Simulation summary

formula & case & functional & remark & result \\
\hline
fcc Cu Σ5 (001) twist grain boundary containing F & most open Cu substitutional site, solute coverage 1/0.64 nm⁻² & r2SCAN meta-GGA & this method missed its lab check & impurity segregation energy with respect to the substitutional position in bulk Cu (negative = attractive) -0.36 eV \\
Ge at the Cu/TaN coincidence phase boundary, (111) plane of Cu against the Ta-terminated (0001) plane of WC-type TaN & Cu replaced by a solute atom 1.1 Å from the interface, coverage one solute per 0.66 nm², 4 and 3 surface cells matched, relative rotation 30°, TaN strained -0.6% and -0.6% & r2SCAN meta-GGA & not checked against measurements; an idealized interface, with no sites tried inside the TaN & impurity segregation energy with respect to the substitutional position in bulk Cu (negative = attractive) -0.44 eV \\
F at the coincidence interface of Cu(001) with TiN(001) & one solute atom per 0.83 nm², matched at 13:9 surface cells, rotated by 33.7°, TiN strained by 1.5% and 1.5% & DFT (PBEsol) & not checked against measurements; an idealized interface, with no sites tried inside the TiN & E$_{seg}$,min (from a bulk Cu substitutional site, negative if bound) -2.06 eV \\
germanium at the commensurate interface between Cu(111) and the Ta-terminated (0001) surface of trigonal Ta$_{2}$N & most open Cu site substituted (one solute per 0.72 nm²), 13:9 commensurate cells, misorientation 13.9°, Ta$_{2}$N strains -1.2% and -1.2% & r2SCAN meta-GGA & not checked against measurements; an idealized interface, with no sites tried inside the Ta2N & impurity segregation energy with respect to the substitutional position in bulk Cu (negative = attractive) -0.24 eV \\
Cl at the coincidence interface of Cu(111) with two sheets of 2H-MoS2 & substituting on the most compressed Cu site, one solute atom per 1.04 nm², matched at 19:12 surface cells, rotated by 6.6°, MoS$_{2}$ strained by -0.2% and -0.2% & r2SCAN+rVV10 & not checked against measurements; an idealized interface, with no sites tried inside the MoS2 & impurity segregation energy with respect to the substitutional position in bulk Cu (negative = attractive) 0.06 eV \\
Mo impurity at the coincidence interface of (111)-oriented Cu and (0001)-oriented Ru & solute coverage 1 atom per 0.72 nm², 13:12 coincidence cell, 16.1° rotation, Ru strained -2.7% and -2.7% & r2SCAN meta-GGA & not checked against measurements; an idealized interface, with no sites tried inside the Ru & E$_{seg}$,min (from a bulk Cu substitutional site, negative if bound) -1.28 eV \\